Ca1 Cd1 K2 Sb2 (space group P4̄m2), bismuth atom occupying a cadmium lattice site (Bi(Cd)), substituted fraction x = 1/4; r2SCAN meta-GGA; a-axis lattice constant 5.049 Å; c lattice constant 8.430 Å; average nearest-neighbor distance at the 4-coordinate dopant site 3.261 Å; lattice volume change on a per-atom basis 3.000 %
Al1 Ga1 N1 P1 (110) (space group Pmc2₁), 15.2 Å slab; r2SCAN meta-GGA; ionization potential 5.36 eV